| formula | space group | method | result |
|---|---|---|---|
| tetragonal ThNCl | P4/nmm, no. 129 | r2SCAN+rVV10 | static dielectric constant 21 |
| BeGeN2 | P-4m2 | r2SCAN | ρ_calc 4.95 g/cm^3; energy above the lowest-energy combination of other phases 6 meV per atom; E_coh 5.08 eV atom⁻¹ |
| cubic Zr3Bi | Pm-3n, no. 223 | r2SCAN+rVV10 | ρ_calc 8.81 g/cm^3; E_coh 5.41 eV atom⁻¹; electronic DOS g(EF) 1.382 per eV per atom |
| 1T-ZrTe2 | P-3m1, no. 164 | r2SCAN+rVV10, for the best-conducting or the mean polarisation | first plasmon energy Ep (best-conducting or mean polarisation) 17.05 eV |
| monoclinic Hf3GeO8 | P2, no. 3 | DD-r2SCANH with spin-orbit coupling | calculated electronic band gap 6.3 eV |
| orthorhombic LaTh2 | Immm, no. 71 | r2SCAN | ρ_calc 10.10 g/cm^3; energy above the lowest-energy combination of other phases 45 meV per atom; E_coh 5.23 eV atom⁻¹; electronic DOS g(EF) 1.36 per eV per atom |
| orthorhombic IrSbS | Pca2_1, no. 29 | r2SCAN with spin-orbit coupling | Rashba spin-orbit coupling strength at the top of the valence band in r2SCAN 1.04 eV Å; valley splitting Δv of the valence band edge at the r²SCAN level 0.000 meV |
| hexagonal NaNbO2 | P-6m2, no. 187 | r2SCAN | electron density-of-states effective mass 4.13 m0; minimum directional electron effective mass 0.99 m0; heaviest principal electron mass 1.70 m0; splitting between the lowest and next conduction bands at the conduction band minimum 0.38 eV; hole DOS mass 0.74 m0; mh* along the lightest direction 0.65 m0 |
| rhombohedral La2PI | R-3m, no. 166 | r2SCAN+rVV10 | net magnetization 0.0 μ_B/atom |
| Nb2CBr2 | R-3m | r2SCAN+rVV10 | ρ_calc 6.35 g/cm^3; energy above the lowest-energy combination of other phases -1 meV per atom; E_coh 5.78 eV atom⁻¹; electronic DOS g(EF) 0.21 per eV per atom |
| rhombohedral TlSbF6 | R-3m, no. 166 | r2SCAN+rVV10 | net magnetization 0.0 μ_B/atom |
| orthorhombic Li2HgOCl2 | Cmc2_1, no. 36 | r2SCAN, of the electrons alone, at long wavelengths | refractive index anisotropy (Δn) 0.176; refractive index 1.774 |
| hexagonal AgB2 | P-6m2, no. 187 | PBEsol | calculated electronic band gap 0.0 eV |
| cubic ZrMo3 | Pm-3n, no. 223 | r2SCAN+rVV10 | E_f 0.3 eV atom⁻¹ |
| TlCu6S4 | I4/mmm | r2SCAN | spectral bandwidth of optical hyperbolicity 0.00 eV; C*ab 2; CIE 1976 lightness (L*) 61; a* 0.00; CIELAB b* 2; smallest eigenvalue of the plasma frequency tensor 0.91 eV |
| rhombohedral Sr3GeS4 | R3m, no. 160 | HSE06 | calculated direct gap Eg^dir 1.93 eV |